DFT results

Ag2MnInO4 (C2/m) was studied in DFT-PBEsol, where its energy of formation equals -1.05 eV/atom.

Within DFT-HSE06, Zn2Pb3S3Se2 (R-3m) is found to have an energy of formation of -0.53 eV/atom.

Within rVV10, ScLaCuGa (F-43m) is found to have an energy of formation of -0.33 eV/atom.

Pd4AgAu3 (R-3m) was studied in SevenNet-l3i5 (machine-learned potential), where its energy of formation equals -0.08 eV/atom.